Ba2Cu2O10PtSrY2 (No. 12) was studied in GLLB-SC, where its calculated energy gap at the GLLB-SC level equals 2.08 eV.